[r²SCAN+U] Rb3HgNi2F9 (P-3m1): effective mass of holes in the a–b plane = 4.3 mₑ, hole eff. mass (c direction) = 5.1 mₑ
[DFT-r2SCAN] RhSbAs (P21/c): hole band mass in a direction inclined at 4° to [001] = 0.26 mₑ, hole eff. mass (b direction) = 0.38 mₑ, effective mass of holes at 4° to the bc-plane normal = 1.1 mₑ
[r²SCAN+rVV10] K2TiP2 (Ibam): hole eff. mass (c direction) = 0.20 mₑ, hole eff. mass (b direction) = 2.1 mₑ, hole effective mass along the a axis = 10 mₑ
[DFT-r2SCAN] Ag8Sb5As3S16 (P1): effective mass of holes at 9° to the bc-plane normal = 0.55 mₑ, hole band mass in a direction inclined at 3° to [001] = 1.6 mₑ, hole mass 9° off the (010) normal = 3.8 mₑ
[DFT-r2SCAN] RbHIF7 (P-1): effective mass of holes at 14° to the ab-plane normal = 12 mₑ, m*h (14° off [1−10]) = 35 mₑ
[r²SCAN+rVV10] C7H7CuINO (P212121): hole effective mass along the a axis = 0.41 mₑ, hole eff. mass (b direction) = 40 mₑ
[r²SCAN+rVV10] KIn2AlCl6 (P-3m1): effective mass of holes in the a–b plane = 1.1 mₑ
[r²SCAN+U] K2LiCoF6 (Immm): hole effective mass along the a axis = 11 mₑ
[r²SCAN+rVV10] K5NaI6 (C2/m): m*h (2° off [101]) = 2.2 mₑ, m*h (2° off [10−1]) = 2.4 mₑ, hole eff. mass (b direction) = 2.4 mₑ
[r²SCAN+rVV10] InAsSe (Pnma): hole eff. mass (c direction) = 0.35 mₑ, hole eff. mass (b direction) = 0.69 mₑ, hole effective mass along the a axis = 1.5 mₑ
[DFT-r2SCAN] Rb2K5Au3O2 (I4/mmm): effective mass of holes in the a–b plane = 1.6 mₑ
[r²SCAN+U] Cs3UBr2Cl6 (C2/m): hole effective mass along the a axis = 26 mₑ, hole eff. mass (b direction) = 30 mₑ, hole eff. mass (c direction) = 35 mₑ
[r²SCAN+rVV10] C5H3N3 (P212121): hole eff. mass (c direction) = 11 mₑ, hole effective mass along the a axis = 22 mₑ, hole eff. mass (b direction) = 22 mₑ
[r²SCAN+rVV10] Rb3HI2 (P-3m1): effective mass of holes in the a–b plane = 7.5 mₑ
[DFT-r2SCAN] Cs3AuSi4 (Pmmn): hole eff. mass (c direction) = 0.21 mₑ, hole effective mass along the a axis = 1.5 mₑ, hole eff. mass (b direction) = 26 mₑ
[r²SCAN+rVV10] Tl3Zn2Cl2F5 (I4/mmm): effective mass of holes in the a–b plane = 0.42 mₑ